First-principles data

Formula	System	Theory	Shortest Cu-Cu distance within the cluster [Å]	Shortest distance to a surface H atom [Å]	Net Bader charge on the cluster [e]	Net Hirshfeld spin moment on the cluster [μB]	Adhesion energy against the free cluster frozen in this shape (positive if bound) [eV]
Cu cluster of 6 atoms on the Si(111) surface, each top Si site bearing a single CH$_{3}$	energetically preferred flat adsorption geometry	r²SCAN+rVV10	2.31	2.02	0.07	0.0	1.04